Calculated properties

Ba<sub>3</sub>SrCa<sub>4</sub>Si<sub>4</sub> (Pm) by PET-OMat-S (machine-learned potential) → energy of formation -0.42 eV per atom
LaYScGaC (Pmmm), 3 + 3 superlattice by PBEsol → energy of formation -0.43 eV per atom